DFT results

Pd₆Cu₂AgZn₃ (space group P1̄, #2) | r2SCAN+SOC (remark: doubtful: it includes the strain energy of another functional's geometry) | energy of mixing ΔE_mix (reference states: Pd₂CuZn and Pd₂AgZn, both in space group C2/m) 5.981 meV per atom